Computed values

Within r2SCAN, Nb8Ru (#139) is found to have a permittivity at 633 nm (ε1) of -6.9 and a permittivity at 633 nm (ε2) of 30. Within r2SCAN, Ba2Ag2Ga3 (#12) is found to have a permittivity at 633 nm (ε1) of -4.1 and a permittivity at 633 nm (ε2) of 17. Ti3Ir2Ga (#123) was studied in r2SCAN, where its permittivity at 633 nm (ε1) equals 17 and its permittivity at 633 nm (ε2) equals 26. AgTe2O6 (P-31m) was studied in r2SCAN, where its permittivity at 633 nm (ε1) equals 3.5 and its permittivity at 633 nm (ε2) equals 1.8.